DFT results

At the transition-state theory on optB88-vdW//r2SCAN+rVV10 level, the reaction O-H* + Mo(NtBu)2(NMe2)2 → O-Mo(NtBu)2(NMe2)* + HNMe2 (Mo(NtBu)2(NMe2)2 = bis(tert-butylimido)bis(dimethylamido)molybdenum) on Cu$_2$O(100) with a bridging OH density of 5.6 nm⁻², as a model of the native oxide on Cu (10 Pa gas pressure, 1.43 nm² cell) (remark: r2SCAN+rVV10 missed its lab check on sticking probabilities) shows an activation energy for reaction out of the adsorbed state from the Arrhenius equation at 250 °C of 0.35 eV, a log10[k(250 °C)/s⁻¹] for the adsorbed precursor state reacting of 7.5, a log10 of the back-reaction rate constant in s⁻¹ at 250 °C of 4.7 and a log10 γ (γ = reaction probability per collision) at 250 °C of -0.9.

At the transition-state theory on optB88-vdW//r2SCAN+rVV10 level, the reaction [C2F3O2]* + Ru(tmm)(CO)3 → [C2F3O2]Ru(tmm)(CO)2* + CO (Ru(tmm)(CO)3 = tricarbonyl(trimethylenemethane)ruthenium) at a full inhibitor layer of CF3COOH (bound by CF3COOH → C2O2F3* + ½ H2; 6.1 per nm²) on clean (111) surface of copper (10 Pa gas pressure, 1.48 nm² cell) (remark: not checked against measurements; a higher saddle may lie on the way; a spectator ligand has slipped on or left its metal; with estimated vibrations) shows an activation energy for reaction out of the adsorbed state from the Arrhenius equation at 250 °C of 2.41 eV, a log10[k(250 °C)/s⁻¹] for the adsorbed precursor state reacting of -10.1, a log10 of the back-reaction rate constant in s⁻¹ at 250 °C of 10.1 and a log10 γ (γ = reaction probability per collision) at 250 °C of -24.6.

At the transition-state theory on r2SCAN+rVV10 level, the reaction SiH2I2 → SiH2I* + I* at a full inhibitor layer of aniline (bound by aniline → C6H6N* + ½ H2; 4.5 per nm²) on clean (100)-oriented TiN surface (10 Pa gas pressure, 1.78 nm² cell) (remark: not checked against measurements; from a constrained structure, not a true saddle; the top may be a constrained point on the way into the layer; with estimated vibrations) shows an activation energy for reaction out of the adsorbed state from the Arrhenius equation at 400 °C of 1.19 eV, a log10 of the pre-exponential factor for the reaction from the adsorbed state in s⁻¹ at 400 °C of 13.4, a log10[k(400 °C)/s⁻¹] for the adsorbed precursor state reacting of 4.5, a log10 of the back-reaction rate constant in s⁻¹ at 400 °C of 9.9 and a log10 of the forward rate per site in s⁻¹ at 400 °C, ignoring the reverse reaction of -6.7.

According to transition-state theory on r2SCAN+rVV10, the reaction Hf(NMe2)4 → Hf(NMe2)3* + NMe2* (Hf(NMe2)4 = tetrakis(dimethylamido)hafnium) at a full inhibitor layer of butanethiol (bound by BuSH → C4H9S* + ½ H2; 6.1 per nm²) on clean (0001) surface of cobalt (10 Pa gas pressure, 1.47 nm² cell) (remark: not checked against measurements; a structure isn't fully relaxed; a surface atom is drawn up, over an unknown barrier; an inhibitor lifts off the surface, over an unknown barrier; from a constrained structure, not a true saddle; includes a rearrangement of the surface; the inhibitors move aside, over an unknown barrier; with estimated vibrations) has an activation energy for reaction out of the adsorbed state from the Arrhenius equation at 250 °C of 4.46 eV, a log10 of the pre-exponential factor for the reaction from the adsorbed state in s⁻¹ at 250 °C of 9.9, a log10[k(250 °C)/s⁻¹] for the adsorbed precursor state reacting of -33.1 and a log10 γ (γ = reaction probability per collision) at 250 °C of -48.3.

According to transition-state theory on r2SCAN+rVV10, the reaction F* + aniline → NHPh* + HF on amorphous Al$_2$O$_3$ with a surface F density of 7.2 nm⁻² (10 Pa gas pressure, 1.11 nm² cell) (remark: this method missed its lab check on sticking probabilities; includes a rearrangement of the surface; one patch of a glass that a learned potential made; the slab has a lower form) has an activation energy for reaction out of the adsorbed state from the Arrhenius equation at 250 °C of 2.17 eV, a log10 of the pre-exponential factor for the reaction from the adsorbed state in s⁻¹ at 250 °C of 13.0 and a log10[k(250 °C)/s⁻¹] for the adsorbed precursor state reacting of -7.9.

At the transition-state theory on HSE06-D3(BJ)//r2SCAN+rVV10 level, the reaction O-H* + Mo(NMe2)4 → O-Mo(NMe2)3* + HNMe2 (Mo(NMe2)4 = tetrakis(dimethylamido)molybdenum) at a full inhibitor layer of (dimethylamino)trimethylsilane (bound by SiMe3(NMe2) + H* → SiC3H9* + C2H7N; 2.8 per nm²), less one molecule per cell, on a-SiO$_2$ slab with 4.1 surface OH per nm² (10 Pa gas pressure, 1.45 nm² cell) (remark: not checked against measurements; from a constrained structure, not a true saddle; its electronic state is in doubt; one patch of a glass that a learned potential made; the slab has a lower form; with estimated vibrations) shows an activation energy for reaction out of the adsorbed state from the Arrhenius equation at 250 °C of 1.08 eV, a log10[k(250 °C)/s⁻¹] for the adsorbed precursor state reacting of -0.5, a log10 of the back-reaction rate constant in s⁻¹ at 250 °C of 1.3 and a log10 γ (γ = reaction probability per collision) at 250 °C of -12.9.

According to transition-state theory on r2SCAN+rVV10, the reaction Mo(PhEt)2 → C16H19Mo* + H* (by C-H scission; Mo(PhEt)2 = bis(ethylbenzene)molybdenum) at a full inhibitor layer of bis(dimethylamino)dimethylsilane (bound by SiMe2(NMe2)2 → SiC4H12N* + C2H6N*; 1.3 per nm²) on clean (110) surface of tungsten (10 Pa gas pressure, 1.48 nm² cell) (remark: not checked against measurements; the inhibitors move aside, over an unknown barrier; with estimated vibrations) has an activation energy for reaction out of the adsorbed state from the Arrhenius equation at 250 °C of 0.96 eV, a log10 of the pre-exponential factor for the reaction from the adsorbed state in s⁻¹ at 250 °C of 11.6, a log10[k(250 °C)/s⁻¹] for the adsorbed precursor state reacting of 2.4 and a log10 of the back-reaction rate constant in s⁻¹ at 250 °C of -0.8.

According to transition-state theory on r2SCAN+rVV10, the reaction O-H* + Ru(EtCp)2 → O-Ru(EtCp)* + EtCpH (Ru(EtCp)2 = bis(ethylcyclopentadienyl)ruthenium) at a full inhibitor layer of acetylacetone (enol) (bound by Hacac + OH* → C5H7O2* + H2O; 3.0 per nm²) on hydroxylated monoclinic ZrO2(-111), with 4.5 bridging OH per nm² (1.33 nm² cell, gas at 10 Pa) (remark: not checked against measurements; from a constrained structure, not a true saddle; with estimated vibrations) has an activation energy for reaction out of the adsorbed state from the Arrhenius equation at 250 °C of 5.37 eV, a log10 of the pre-exponential factor for the reaction from the adsorbed state in s⁻¹ at 250 °C of 12.5, a log10[k(250 °C)/s⁻¹] for the adsorbed precursor state reacting of -39.3 and a log10 γ (γ = reaction probability per collision) at 250 °C of -51.8.

At the transition-state theory on optB88-vdW//r2SCAN+rVV10 level, the reaction Ru(tmm)(CO)3 → C7H5O3Ru* + H* (by C-H scission; Ru(tmm)(CO)3 = tricarbonyl(trimethylenemethane)ruthenium) at a full inhibitor layer of ethanethiol (bound by EtSH → C2H5S* + ½ H2; 6.3 per nm²) on bare Ru(0001) (1.57 nm² cell, gas at 10 Pa) (remark: not checked against measurements; a higher saddle may lie on the way; the inhibitors move aside, over an unknown barrier; with estimated vibrations) shows an activation energy for reaction out of the adsorbed state from the Arrhenius equation at 250 °C of 2.94 eV, a log10[k(250 °C)/s⁻¹] for the adsorbed precursor state reacting of -15.9, a log10 of the back-reaction rate constant in s⁻¹ at 250 °C of 6.2 and a log10 γ (γ = reaction probability per collision) at 250 °C of -30.2.

At the transition-state theory on optB88-vdW//r2SCAN+rVV10 level, the reaction O-H* + HfI4 → O-HfI3* + HI at a full inhibitor layer of butanethiol (bound by BuSH + OH* → C4H9S* + H2O; 3.3 per nm²), less one molecule per cell, on amorphous HfO2 with 6.7 OH per nm² (1.19 nm² cell, gas at 10 Pa) (remark: not checked against measurements; an unconfirmed saddle; one patch of a glass that a learned potential made; with estimated vibrations) shows an activation energy for reaction out of the adsorbed state from the Arrhenius equation at 250 °C of 0.64 eV, a log10[k(250 °C)/s⁻¹] for the adsorbed precursor state reacting of 6.9, a log10 of the back-reaction rate constant in s⁻¹ at 250 °C of 11.2 and a log10 γ (γ = reaction probability per collision) at 250 °C of 0.0.

According to transition-state theory on HSE06-D3(BJ)//r2SCAN+rVV10, the reaction Mo(cht)(CO)2* + H2 → Mo(cht)(CO)2(H2) (which leaves the surface) on amorphous Si$_3$N$_4$ slab with coverages of 4.3 NH$_2$ nm⁻² and 4.3 NH nm⁻², holding the Mo(cht)(CO)$_2$ fragment left when Mo(cht)(CO)$_3$ loses CO (10 Pa gas pressure, 1.16 nm² cell) (remark: not checked against measurements; a lower path may exist; its edge-sharing tetrahedra may be unusually reactive; one patch of a glass that a learned potential made; the slab has a lower form) has an activation energy for reaction out of the adsorbed state from the Arrhenius equation at 250 °C of 1.05 eV, a log10[k(250 °C)/s⁻¹] for the adsorbed precursor state reacting of 1.8, a log10 of the back-reaction rate constant in s⁻¹ at 250 °C of 8.8 and a log10 γ (γ = reaction probability per collision) at 250 °C of -11.2.

According to transition-state theory on HSE06-D3(BJ)//r2SCAN+rVV10, the reaction C6H6N* + H2O → aniline + OH* at a full inhibitor layer of aniline (bound by aniline + OH* → C6H6N* + H2O; 3.6 per nm²) on native cobalt oxide, modelled as wurtzite CoO(0001) with 5.7 bridging OH/nm² (10 Pa gas pressure, 1.40 nm² cell) (remark: r2SCAN+rVV10 missed its lab check on layers' densities and losses; includes a rearrangement of the surface) has an activation energy for reaction out of the adsorbed state from the Arrhenius equation at 250 °C of 0.30 eV and a log10[k(250 °C)/s⁻¹] for the adsorbed precursor state reacting of 10.1.

According to transition-state theory on optB88-vdW//r2SCAN+rVV10, the reaction [C5H4N]* + Mo(CO)6 → [C5H4N]Mo(CO)5* + CO at a full inhibitor layer of pyridine (bound by pyridine → C5H4N* + ½ H2; 4.6 per nm²) on clean (110) surface of molybdenum (10 Pa gas pressure, 1.54 nm² cell) (remark: not checked against measurements; a higher saddle may lie on the way; from a constrained structure, not a true saddle; with estimated vibrations) has an activation energy for reaction out of the adsorbed state from the Arrhenius equation at 250 °C of 3.56 eV, a log10[k(250 °C)/s⁻¹] for the adsorbed precursor state reacting of -25.3, a log10 of the back-reaction rate constant in s⁻¹ at 250 °C of -3.6 and a log10 γ (γ = reaction probability per collision) at 250 °C of -37.4.

At the transition-state theory on optB88-vdW//r2SCAN+rVV10 level, the reaction MoF6 → MoF5* + F* on clean (111) surface of platinum (10 Pa gas pressure, 1.07 nm² cell) (remark: r2SCAN+rVV10 missed its lab check on sticking probabilities; a higher saddle may lie on the way; a structure isn't fully relaxed; its electronic state is in doubt) shows an activation energy for reaction out of the adsorbed state from the Arrhenius equation at 250 °C of 1.03 eV, a log10[k(250 °C)/s⁻¹] for the adsorbed precursor state reacting of 2.8 and a log10 of the forward rate per site in s⁻¹ at 250 °C, ignoring the reverse reaction of -3.8.

According to transition-state theory on optB88-vdW//r2SCAN+rVV10, the reaction O-H* + Hf(NO3)4 → O-Hf(NO3)3* + HNO3 on a-TiO$_2$ slab with 4.1 surface OH per nm² (10 Pa gas pressure, 1.46 nm² cell) (remark: r2SCAN+rVV10 missed its lab check on sticking probabilities; one patch of a glass that a learned potential made) has an activation energy for reaction out of the adsorbed state from the Arrhenius equation at 250 °C of 0.71 eV, a log10[k(250 °C)/s⁻¹] for the adsorbed precursor state reacting of 6.6, a log10 of the back-reaction rate constant in s⁻¹ at 250 °C of 11.8 and a log10 γ (γ = reaction probability per collision) at 250 °C of -0.1.

According to transition-state theory on optB88-vdW//r2SCAN+rVV10, the reaction Ru(tmm)(CO)3 → Ru(tmm)(CO)2* + CO (Ru(tmm)(CO)3 = tricarbonyl(trimethylenemethane)ruthenium) at a full inhibitor layer of (dimethylamino)trimethylsilane (bound by SiMe3(NMe2) + H* → SiC3H9* + C2H7N; 3.9 per nm²) on a-Ta$_2$O$_5$ slab with 4.7 surface OH per nm² (10 Pa gas pressure, 1.27 nm² cell) (remark: not checked against measurements; from a constrained structure, not a true saddle; one patch of a glass that a learned potential made; the slab has a lower form; with estimated vibrations) has an activation energy for reaction out of the adsorbed state from the Arrhenius equation at 250 °C of 6.15 eV, a log10[k(250 °C)/s⁻¹] for the adsorbed precursor state reacting of -46.5 and a log10 γ (γ = reaction probability per collision) at 250 °C of -58.1.

At the transition-state theory on rev-vdW-DF2//r2SCAN+rVV10 level, the reaction O-H* + HfCl4 → O-HfCl3* + HCl at a full inhibitor layer of acetic acid (bound by AcOH + OH* → C2H3O2* + H2O; 3.8 per nm²), less one molecule per cell, on OH-terminated disordered RuO$_2$ layer on Ru(0001) at 3.8 OH/nm², modelling native ruthenium oxide (10 Pa gas pressure, 1.57 nm² cell) (remark: not checked against measurements; from a constrained structure, not a true saddle; its electronic state is in doubt; one patch of a glass that a learned potential made; the reference layer relaxed to a lower form; the true top may be higher; with estimated vibrations) shows an activation energy for reaction out of the adsorbed state from the Arrhenius equation at 250 °C of 0.49 eV, a log10[k(250 °C)/s⁻¹] for the adsorbed precursor state reacting of 8.4 and a log10 γ (γ = reaction probability per collision) at 250 °C of 0.0.

At the transition-state theory on ωB97M-V//r2SCAN+rVV10 level, the reaction O-H* + HfCl4 → O-HfCl3* + HCl on amorphous InGaZnO4 with 6.9 OH per nm² (1.16 nm² cell, gas at 10 Pa) (remark: r2SCAN+rVV10 missed its lab check on sticking probabilities; includes a rearrangement of the surface; one patch of a glass that a learned potential made; the adsorbed molecule has a nearly broken bond; the slab has a lower form) shows an activation energy for reaction out of the adsorbed state from the Arrhenius equation at 250 °C of 1.56 eV and a log10[k(250 °C)/s⁻¹] for the adsorbed precursor state reacting of -2.3.

According to transition-state theory on rev-vdW-DF2//r2SCAN+rVV10, the reaction PH2(tBu) → PH(tBu)* + H* (PH2(tBu) = (tert-butyl)phosphine) on clean silicon (100) surface with p(2×2) ordering of buckled dimers (10 Pa gas pressure, 1.18 nm² cell) (remark: this method missed its lab check on sticking probabilities; a lower path may exist) has an activation energy for reaction out of the adsorbed state from the Arrhenius equation at 250 °C of 0.40 eV, a log10[k(250 °C)/s⁻¹] for the adsorbed precursor state reacting of 9.1, a log10 of the back-reaction rate constant in s⁻¹ at 250 °C of 5.4 and a log10 of the forward rate per site in s⁻¹ at 250 °C, ignoring the reverse reaction of 4.4.